{"compound": "ordered GaP0.375As0.625", "space_group": "R3m", "system": "neutral vacancy on the As sublattice (site 3 of 5), 48-atom supercell", "method": "hybrid DFT (HSE06)", "remark": "doubtful", "net spin magnetic moment per cell [μB]": 0.500, "maximum local spin moment [μB]": 0.053}
{"compound": "Tl2ScLaSe4", "space_group": "P2/m", "system": "neutral La-on-Tl antisite (site 1 of 2), 32-atom supercell", "method": "DFT (r2SCAN)", "remark": "doubtful: the moment doesn't fit the electron count, so bands are partly filled on this k-mesh", "net spin magnetic moment per cell [μB]": 0.530, "maximum local spin moment [μB]": 0.266}
{"compound": "ordered Cs0.4Li0.6At", "space_group": "C2/m", "system": "Pb-on-Li substitution (6-fold site), substituted fraction x = 1/9", "method": "HLE16", "net spin magnetic moment per cell [μB]": 0.990, "maximum local spin moment [μB]": 0.392}
{"compound": "orthorhombic CaGe2O5", "system": "Au-on-Ge substitution (6-fold site), substituted fraction x = 1/8", "method": "DFT (r2SCAN)", "net spin magnetic moment per cell [μB]": 1, "maximum local spin moment [μB]": 0.365}
{"compound": "InBiTe", "space_group": "Pnma", "system": "Sb substituting for Te, 12.5% Sb", "method": "DFT (r2SCAN)", "remark": "doubtful", "net spin magnetic moment per cell [μB]": 0.333, "maximum local spin moment [μB]": 0.070}
{"compound": "CuI2O6", "space_group": "P21", "system": "Au substituting for Cu, 1 in 4", "method": "r2SCAN+rVV10", "net spin magnetic moment per cell [μB]": 2, "maximum local spin moment [μB]": 0.702}
{"compound": "Cu2ScYO4", "space_group": "P-3m1", "system": "Cl-on-O substitution (site 2 of 2), substituted fraction x = 1/16", "method": "DFT-LDA", "net spin magnetic moment per cell [μB]": 0.999, "maximum local spin moment [μB]": 0.138}
{"compound": "BaZrGeO5", "space_group": "C2/c", "system": "Bi substituting for Ge, 1 in 4", "method": "DFT (PBEsol)", "net spin magnetic moment per cell [μB]": 1, "maximum local spin moment [μB]": 0.213}
{"compound": "TaSr3LiO6", "space_group": "R-3c", "system": "Mg-on-Li substitution, substituted fraction x = 1/4", "method": "DFT (PBEsol)", "remark": "doubtful: the moment doesn't fit the electron count, so bands are partly filled on this k-mesh", "net spin magnetic moment per cell [μB]": 0.585, "maximum local spin moment [μB]": 0.047}
{"compound": "Pt14MnNb", "space_group": "P4/mmm", "system": "neutral vacancy on the Pt sublattice (site 2 of 5), 32-atom supercell", "method": "DFT (PBEsol)", "remark": "doubtful", "net spin magnetic moment per cell [μB]": 7.584}
{"compound": "Zn3Sn2O7", "space_group": "Cmc21", "system": "neutral Sn vacancy, 48-atom cell", "method": "DFT (r2SCAN)", "net spin magnetic moment per cell [μB]": 4, "maximum local spin moment [μB]": 0.688}
{"compound": "Mg2SiO4", "space_group": "I4_1/amd", "system": "As-on-Mg substitution, substituted fraction x = 1/8", "method": "DFT (r2SCAN)", "net spin magnetic moment per cell [μB]": 0.999, "maximum local spin moment [μB]": 0.334}
{"compound": "inverse spinel TiMg2O4", "space_group": "Imma", "system": "neutral vacancy on the O sublattice (next to 3 Mg and 1 Ti), 28-atom supercell", "method": "DFT (r2SCAN)", "net spin magnetic moment per cell [μB]": 2, "maximum local spin moment [μB]": 0.331}
{"compound": "Mg2CdSe3", "space_group": "Cc", "system": "As substituting for Se (site 3 of 3), 5.56% As", "method": "DFT (r2SCAN)", "net spin magnetic moment per cell [μB]": 1, "maximum local spin moment [μB]": 0.420}
{"compound": "CuK2P", "space_group": "Cmcm", "system": "neutral vacancy on the P sublattice, 32-atom supercell", "method": "BLYP+D3(BJ)", "remark": "doubtful", "net spin magnetic moment per cell [μB]": 0.072, "maximum local spin moment [μB]": 0.007}
{"compound": "Li6CoO4", "space_group": "P42/nmc", "system": "Na substituting for Li (site 2 of 2), 1 in 24", "method": "r2SCAN+rVV10", "net spin magnetic moment per cell [μB]": 12, "maximum local spin moment [μB]": 2.476}
{"compound": "ordered In0.5Ga0.5MnO3", "space_group": "R3", "system": "N-on-O substitution (3-fold site), substituted fraction x = 1/24", "method": "DFT (PBEsol)", "net spin magnetic moment per cell [μB]": 31, "maximum local spin moment [μB]": 3.766}
{"compound": "Al2InP3", "space_group": "R3", "system": "Ge-on-Al substitution (site 1 of 2), substituted fraction x = 1/16", "method": "Hartree-Fock", "net spin magnetic moment per cell [μB]": 1, "maximum local spin moment [μB]": 0.190}
{"compound": "Cd2OS", "space_group": "P3m1", "system": "neutral Cd vacancy (next to 1 O), 36-atom cell", "method": "DFT (PBEsol)", "remark": "doubtful", "net spin magnetic moment per cell [μB]": 0.251, "maximum local spin moment [μB]": 0.050}
{"compound": "gamma-InSe", "space_group": "R3m", "system": "Ta substituting for Se (site 2 of 2), 1 in 14", "method": "PBEsol+SOC", "net spin magnetic moment per cell [μB]": 0.936, "maximum local spin moment [μB]": 0.395, "magnitude of the largest atomic orbital magnetic moment [μB]": 0.427}
{"compound": "AlGaInN3", "space_group": "Cc", "system": "Si-on-N substitution (next to 1 Al, 2 Ga and 1 In), x_Si = 4.17%", "method": "DFT-LDA", "net spin magnetic moment per cell [μB]": 1, "maximum local spin moment [μB]": 0.487}
{"compound": "CoTlB2O6", "space_group": "R-3", "system": "neutral vacancy on the B sublattice, 30-atom supercell", "method": "DFT (r2SCAN)", "net spin magnetic moment per cell [μB]": 3, "maximum local spin moment [μB]": 0.509}
{"compound": "Bi2Ba2O2Se3", "space_group": "C2/m", "system": "Sn-on-Bi substitution, substituted fraction x = 1/6", "method": "DFT (PBEsol)", "remark": "doubtful", "net spin magnetic moment per cell [μB]": 0.123, "maximum local spin moment [μB]": 0.012}
{"compound": "PbB4O7", "space_group": "Pmn2_1", "system": "In-on-Pb substitution, substituted fraction x = 1/4", "method": "DFT (r2SCAN)", "net spin magnetic moment per cell [μB]": 1, "maximum local spin moment [μB]": 0.284}